Calculated properties

| Crystal | System | Method | Remark | Result |
|---|---|---|---|---|
| bare (110) face of tungsten | reaction MoCl5 → MoCl4* + Cl* at a full inhibitor layer of octylphosphonic acid (bound by OctPO3H2 → PC8H18O3* + ½ H2; 5.4 per nm²), 1.48 nm² of surface per supercell | rev-vdW-DF2//r²SCAN+rVV10 | not checked against measurements; an inhibitor lifts off the surface, over an unknown barrier; from a constrained structure, not a true saddle; includes a rearrangement of the surface; the adsorbed precursor is ionized, so this holds only at about one per cell; the inhibitors move aside, over an unknown barrier; the top may be a constrained point on the way into the layer | transition-state energy relative to the adsorbed state 2.00 eV |
| bare (111) face of copper | reaction Hf(OiPr)4 → C12H27HfO4* + H* (by C-H scission; Hf(OiPr)4 = tetraisopropoxohafnium) at a full inhibitor layer of aniline (bound by aniline → C6H6N* + ½ H2; 5.4 per nm²), less one molecule per cell,, supercell area 1.48 nm², p_gas = 10 Pa | transition-state theory on r²SCAN+rVV10 | not checked against measurements; with estimated vibrations | log10 of the forward prefactor in s⁻¹ at 250 °C, with the adsorbed state as the initial state 12.5; log10 of the first-order rate constant for reaction of the adsorbed species, in s⁻¹, at 250 °C -0.9; log10 of the rate constant of the reverse reaction in s⁻¹ at 250 °C 7.0; log10 of the probability of reaction per gas-surface collision at 250 °C -13.5 |
| bare TiN(100) | Mo(CO)6 adsorbed on a full inhibitor layer of methanesulfonic acid (bound by MeSO3H → CH3SO3* + ½ H2; 5.6 per nm²), 1.78 nm² cell, gas at 10 Pa | transition-state theory on rev-vdW-DF2//r²SCAN+rVV10 | not checked against measurements; with estimated vibrations | log10 θ_eq of the intact molecule at 250 °C, neglecting reactions -10.6 |
| β-Si3N4(0001) with 6.0 OH and 6.0 NH per nm², carrying the product of O-H* + Ru(dmpd)2 → O-Ru(dmpd)* + Hdmpd | reaction Ru(dmpd)* + H2 → RuH* + Hdmpd, supercell area 1.50 nm², p_gas = 10 Pa | transition-state theory on optB88-vdW//r²SCAN+rVV10 | not checked against measurements; a spin crossing wasn't calculated; the precursor's own reaction is doubtful; the product can fall back, so it assumes a further step that takes 1 s; the saddle may be that of another motion; the slab has a lower form | common logarithm of the net per-site reaction rate in s⁻¹ at 150 °C, competition from other reactions ignored -11.2; common logarithm of the net per-site reaction rate in s⁻¹ at 250 °C, competition from other reactions ignored -11.1; common logarithm of the net per-site reaction rate in s⁻¹ at 350 °C, competition from other reactions ignored -11.1; common logarithm of the net per-site reaction rate in s⁻¹ at 450 °C, competition from other reactions ignored -10.5 |
| bare (111) face of platinum | reaction [C4H9S]* + MoCl5 → Cl* + [C4H9S]MoCl4 at a full inhibitor layer of butanethiol (bound by BuSH → C4H9S* + ½ H2; 5.4 per nm²), supercell area 1.67 nm², p_gas = 10 Pa | transition-state theory on optB88-vdW//r²SCAN+rVV10 | not checked against measurements; a lower path may exist; each molecule is taken to wait as the bound ion; from a constrained structure, not a true saddle; its electronic state is in doubt; the top may be a constrained point on the way into the layer; with estimated vibrations | log10 of the rate constant of the reverse reaction in s⁻¹ at 400 °C -2.7 |
| Ru(0001) with 1 ML of H in fcc hollow sites | reaction Hf(NEtMe)4 → C12H31HfN4* + H* (by C-H scission; Hf(NEtMe)4 = tetrakis(ethylmethylamido)hafnium), 1.01 nm² of surface per supercell | optB88-vdW//r²SCAN+rVV10 | not checked against measurements | reaction energy to the adsorbed products relative to the separated reactants (annealed surface) -0.86 eV |
| Mo(110), with half a layer of O in threefold hollows (2×1) | reaction RuCp2 → C10H9Ru* + H* (by C-H scission, on the surface's metal atoms; RuCp2 = bis(cyclopentadienyl)ruthenium), 1.12 nm² cell | optB88-vdW//r²SCAN+rVV10 | r2SCAN+rVV10 missed its lab check on barriers | transition-state energy relative to the adsorbed state 0.85 eV; ΔE_TS (vs. separated reactants) 0.04 eV |
| hydroxylated monoclinic ZrO2(-111) facet bearing 4.5 bridging OH groups per square nanometer | reaction O-H* + Ru(cymene)(chd) → O-Ru(cymene)(chd·H)* (Ru(cymene)(chd) = (1,3-cyclohexadiene)(p-cymene)ruthenium), 1.33 nm² of surface per supercell | HSE06-D3(BJ)//r²SCAN+rVV10 | r2SCAN+rVV10 missed its lab check on barriers; a lower path may exist; the saddle may be that of another motion | transition-state energy relative to the adsorbed state 1.22 eV; ΔE_TS (vs. separated reactants) -0.26 eV |
| Si0.5Ge0.5(100), with OH on each dimer's Si and H on its Ge, on alternate sides of the row | reaction O-[C3H9Si]* + Ru(EtCp)2 → O-Ru(EtCp)* + [C3H9Si]EtCp (Ru(EtCp)2 = bis(ethylcyclopentadienyl)ruthenium) at a full inhibitor layer of (dimethylamino)trimethylsilane (bound by SiMe3(NMe2) + H* → SiC3H9* + C2H7N; 3.3 per nm²), less one molecule per cell,, 1.22 nm² cell, gas at 10 Pa | transition-state theory on r²SCAN+rVV10 | not checked against measurements; from a constrained structure, not a true saddle; one random arrangement of the alloy; with estimated vibrations | log10 of the forward prefactor in s⁻¹ at 250 °C, with the adsorbed state as the initial state 12.3; log10 of the first-order rate constant for reaction of the adsorbed species, in s⁻¹, at 250 °C -38.8 |
| bare CoSi2(111) with the surface stacking sequence Si/Co/Si | HfCl4 adsorbed on a full inhibitor layer of aniline (bound by aniline → C6H6N* + H*; 3.6 per nm²), less one molecule per cell,, 1.10 nm² of surface per supercell | transition-state theory on rev-vdW-DF2//r²SCAN+rVV10 | not checked against measurements; with estimated vibrations | Arrhenius desorption activation energy of the intact molecule at 250 °C 0.92 eV; log10 k_des (k_des in s⁻¹) for desorption of the intact molecule at 150 °C 6.0; log10 k_des (k_des in s⁻¹) for desorption of the intact molecule at 250 °C 8.1; log10 k_des (k_des in s⁻¹) for desorption of the intact molecule at 350 °C 9.5 |
| hydroxylated monoclinic HfO2(-111), with 2.3 terminal OH and 2.3 bridging OH per nm² | reaction Ru(EtCp)2 → Ru(EtCp)* + EtCp* (Ru(EtCp)2 = bis(ethylcyclopentadienyl)ruthenium), 1.31 nm² cell | rev-vdW-DF2//r²SCAN+rVV10 | r2SCAN+rVV10 missed its lab check on barriers | transition-state energy relative to the adsorbed state 2.60 eV; ΔE_TS (vs. separated reactants) 1.74 eV |
| bare (111) face of iridium | tricarbonyl(trimethylenemethane)ruthenium adsorbed on a full inhibitor layer of aniline (bound by aniline → aniline*; 1.3 per nm²), less one molecule per cell,, supercell area 1.59 nm², p_gas = 10 Pa | transition-state theory on rev-vdW-DF2//r²SCAN+rVV10 | not checked against measurements; with estimated vibrations | log10 θ_eq of the intact molecule at 250 °C, neglecting reactions 0.0 |
| bare C54-TiSi2(001) | reaction Ru(EtCp)(dmpd) → Ru(EtCp)* + dmpd* (Ru(EtCp)(dmpd) = (2,4-dimethylpentadienyl)(ethylcyclopentadienyl)ruthenium), 1.57 nm² cell, gas at 10 Pa | transition-state theory on r²SCAN+rVV10 | this method missed its lab check on sticking probabilities; a higher saddle may lie on the way; the saddle may be that of another motion; the slab has a lower form | log10 of the rate constant of the reverse reaction in s⁻¹ at 250 °C 2.2; log10 of the probability of reaction per gas-surface collision at 250 °C 0.0 |
| Si(100)-(2×1), with one Cl on each dimer atom | tricarbonyl(trimethylenemethane)ruthenium adsorbed, 1.18 nm² cell | HSE06-D3(BJ)//r²SCAN+rVV10 | not checked against measurements | adsorption energy for molecular (undissociated) adsorption, negative if favourable -0.40 eV |
| amorphous MoO3 with 4.1 OH per nm² (a model of molybdenum's native oxide), carrying the product of Ru(cymene)(chd) → Ru(cymene)* + chd | reaction Ru(cymene)* + H2 → Ru(H2)* + cymene, 1.46 nm² of surface per supercell | r²SCAN+rVV10 | not checked against measurements; a lower path may exist; from a constrained structure, not a true saddle; includes a rearrangement of the surface; one patch of a glass that a learned potential made; the precursor's own reaction is doubtful | transition-state energy relative to the adsorbed state 1.10 eV |
| bare cubic TaN(100), distorted | reaction Ru(EtCp)(NC4H4) → Ru(EtCp)* + NC4H4* (Ru(EtCp)(NC4H4) = (ethylcyclopentadienyl)(pyrrolyl)ruthenium), 1.54 nm² of surface per supercell | optB88-vdW//r²SCAN+rVV10 | r2SCAN+rVV10 missed its lab check on barriers; a higher saddle may lie on the way; a structure isn't fully relaxed; its electronic state is in doubt; the adsorbed molecule has a nearly broken bond; the ideal slab's distortion is peculiar to this cell | transition-state energy relative to the adsorbed state 0.38 eV |
| hydroxyl-covered wurtzite ZnO(0001) (bridging OH coverage 5.6 nm⁻²) | reaction Ru(EtCp)2 → Ru(EtCp)* + EtCp* (Ru(EtCp)2 = bis(ethylcyclopentadienyl)ruthenium) at a full inhibitor layer of aniline (bound by aniline + OH* → C6H6N* + H2O; 4.9 per nm²), less one molecule per cell,, supercell area 1.44 nm², p_gas = 10 Pa | transition-state theory on rev-vdW-DF2//r²SCAN+rVV10 | not checked against measurements; a structure isn't fully relaxed; a surface atom is drawn up, over an unknown barrier; from a constrained structure, not a true saddle; the polar slab has an unscreened field; with estimated vibrations | log10 of the first-order rate constant for reaction of the adsorbed species, in s⁻¹, at 250 °C -70.3 |
| Cu2O(100) with 5.6 bridging OH per nm² (a model of copper's native oxide) | reaction O-[C6H11]* + Ru(EtCp)2 → O-Ru(EtCp)* + [C6H11]EtCp (Ru(EtCp)2 = bis(ethylcyclopentadienyl)ruthenium) at a full inhibitor layer of 3-hexyne (bound by hexyne + H* → C6H11*; 2.8 per nm²), 1.43 nm² cell, gas at 10 Pa | transition-state theory on r²SCAN+rVV10 | not checked against measurements; from a constrained structure, not a true saddle; with estimated vibrations | log10 of the forward prefactor in s⁻¹ at 250 °C, with the adsorbed state as the initial state 14.0; log10 of the first-order rate constant for reaction of the adsorbed species, in s⁻¹, at 250 °C -33.9 |
| amorphous SiO2 with 4.1 OH/nm² | reaction [C8H17O3P]H* + HfCl4 → [C8H17O3P]HfCl3* + HCl at a full inhibitor layer of octylphosphonic acid (bound by OctPO3H2 + OH* → PC8H18O3* + H2O; 4.1 per nm²), supercell area 1.45 nm², p_gas = 10 Pa | transition-state theory on optB88-vdW//r²SCAN+rVV10 | not checked against measurements; a higher saddle may lie on the way; from a constrained structure, not a true saddle; one patch of a glass that a learned potential made; the slab has a lower form; the top may be a constrained point on the way into the layer; with estimated vibrations | Arrhenius parameter E_a for the rate constant from the adsorbed state at 250 °C 0.56 eV; log10 of the first-order rate constant for reaction of the adsorbed species, in s⁻¹, at 250 °C 6.7; log10 of the probability of reaction per gas-surface collision at 250 °C -4.8 |
| bare Ta(110) | reaction RuO4 → Ru* + O* + O* + O* + O* (in which further bonds part too), 1.23 nm² cell | r²SCAN+rVV10 | a structure isn't fully relaxed; other bonds change too | d_TS(Ru–O) of the bond cleaved in the reaction 2.38 Å; lower bound on ν_imag of the transition state 215 cm⁻¹; ZPE correction to E_TS (reference: separated reactants) -0.09 eV |
| bare amorphous Al2O3 surface | reaction [C6H6N]* + Ru(tmm)(CO)3 → [C6H6N]Ru(tmm)(CO)2* + CO (Ru(tmm)(CO)3 = tricarbonyl(trimethylenemethane)ruthenium) at a full inhibitor layer of aniline (bound by aniline → C6H6N* + H*; 2.7 per nm²), supercell area 1.11 nm², p_gas = 10 Pa | transition-state theory on ωB97M-V//r²SCAN+rVV10 | not checked against measurements; an unconfirmed saddle; one patch of a glass that a learned potential made; with estimated vibrations | common logarithm of the net per-site reaction rate in s⁻¹ at 150 °C, competition from other reactions ignored -12.6; common logarithm of the net per-site reaction rate in s⁻¹ at 250 °C, competition from other reactions ignored -10.1; common logarithm of the net per-site reaction rate in s⁻¹ at 350 °C, competition from other reactions ignored -8.4 |
| bare Co(0001) | reaction C4H9S* + H2 → BuSH + H* at a full inhibitor layer of butanethiol (bound by BuSH → C4H9S* + ½ H2; 6.1 per nm²), 1.47 nm² cell | rev-vdW-DF2//r²SCAN+rVV10 | r2SCAN+rVV10 missed its lab check on layers' densities and losses | reaction energy with the products still adsorbed, referenced to the separated reactants 0.50 eV; reaction energy from the separated reactants to the separated products 1.60 eV; desorption energy of the gaseous by-product 1.11 eV |